Simulation summary

With PBEsol, we obtain for the RuCo₆(101̄1) surface in R3̄ (4.1 Å slab) an electron work function of 4.46 eV.
Calculations on the Pd₂Au₃In₂(001) surface in C2/m (13.2 Å slab) with vdW-DF-C09 yield an electron work function of 4.54 eV.
With LDA, we obtain for the Ti₃Ir₂Ge₃(101̄0) surface in P6̄2m (18.3 Å slab) an electron work function of 4.89 eV.
With r2SCAN, we obtain for the MoVC₂(101̄0) surface in P3̄m1 (7.4 Å slab) an electron work function of 4.58 eV.
Calculations on the MoSi2-type Ti₂Pd(101) surface in I4/mmm (11.8 Å slab) with PBEsol yield an electron work function of 3.36 eV.
Calculations on the (110) surface of Mn2NiAl3 in P4/mmm (3.9 Å film) with HSE06 yield an electron work function of 4.50 eV.
With PBEsol, we obtain for the PrSF(100) surface in P4/nmm (3.9 Å slab) an electron work function of 4.67 eV.
With HSE06, we obtain for the (010) surface of TiMo in Pmmn (7.9 Å film) an electron work function of 3.35 eV.
With r2SCAN, we obtain for the (11-20) surface of Sr2PdCuAs2 in P-6m2 (4.2 Å film) an electron work function of 3.53 eV.
Calculations on the perovskite RbCuF₃(100) surface in I4/mcm (8.8 Å slab) with HISS yield an electron work function of 6.47 eV.
Calculations on the Zr₂Ta₃C₅(001) surface in I4/mmm (11.3 Å slab) with TASK (remark: doubtful) yield an electron work function of 2.18 eV.
With HSE06, we obtain for the Ta₇Nb(100) surface in I4/mmm (7.0 Å slab) an electron work function of 4.94 eV.